DFT results

Interstitial Mn in 4H-SiC [P63mc] (4H polytype, charge +1, no free-carrier scattering, averaged over directions) was studied in PBEsol (partly with r²SCAN force constants) + T-matrix and Boltzmann transport (remark: the same calculation in r2SCAN missed its lab check on dopants that give free carriers; the defect's scattering is probably a little low), where its threshold defect concentration (10% decrease in lattice thermal conductivity κ_lat, 300 K) equals 7.1e+18 cm⁻³ and its threshold defect concentration (50% decrease in lattice thermal conductivity κ_lat, 300 K) equals 9.8e+19 cm⁻³.
B-site Ta in cubic boron nitride (charge q = 0, 2S = 2) was studied in r²SCAN + T-matrix and Boltzmann transport (remark: this method missed its lab check; leaves out scattering by the defect's spin or reorientation), where its threshold defect concentration (10% decrease in lattice thermal conductivity κ_lat, 300 K) equals 1.8e+18 cm⁻³ and its threshold defect concentration (50% decrease in lattice thermal conductivity κ_lat, 300 K) equals 4.1e+19 cm⁻³.